Calculated properties

At the r2SCAN+rVV10 level, Ga2SiSe (I-42d) shows a lattice thermal conductivity along a at 300 K by the Boltzmann equation in r2SCAN of 13.00 W/(m K), a lattice thermal conductivity along b at 300 K by the Boltzmann equation in r2SCAN of 13.00 W/(m K), a lattice thermal conductivity along c at 300 K by the Boltzmann equation in r2SCAN of 11.51 W/(m K), a free path beyond which half of the heat is carried at 300 K by the Boltzmann equation in r2SCAN of 115.5 nm, a mean lattice thermal conductivity with one isotope of each element at 300 K by the Boltzmann equation in r2SCAN of 12.85 W/(m K) and a share of the heat-carrying phonons' scattering that is by four-phonon collisions at 300 K by the Boltzmann equation in r2SCAN of 10.4 %.